At the rev-vdW-DF2 level, C54 RuAl2 shows an energy of a I4/mmm structure above this one of 0.033 eV/atom.